{"formula": "TaW3GeSi7", "sg": "Cm", "xc": "r2SCAN+SOC", "electronic DOS in a window of about ±0.4 eV centered on the Fermi energy [states/eV per atom]": 0.203}
{"formula": "Ni2GeSi", "sg": "P21", "case": "(100) surface, 4.7 Å film", "xc": "PBE", "workfunction [eV]": 4.55}
{"formula": "Mg2CdZnO4", "sg": "Cm", "case": "Cd-site In (site 2 of 2), on 1 of 4 sublattice sites", "xc": "AM05", "computed largest spacing between adjacent energy levels near the Fermi level [eV]": 1.044, "computed energy gap between occupied and unoccupied states [eV]": 0.000}
{"formula": "Bi2InSbTe6", "sg": "Pm", "xc": "PBE+D3(BJ)", "unit cell dimension a [Å]": 7.439, "lattice constant b [Å]": 4.338, "lattice parameter c [Å]": 10.25, "mass per unit volume [g/cm³]": 7.320, "mean nearest-neighbour distance [Å]": 3.027, "β (conventional cell) [deg]": 103.1}